DFT results

At the r²SCAN level, ordered In0.125Ga0.375Al0.5As (space group Cm) shows a unit-cell parameter a of 7.011 Å, a cell parameter along the b axis of 12.14 Å and a unit-cell edge length c of 26.58 Å.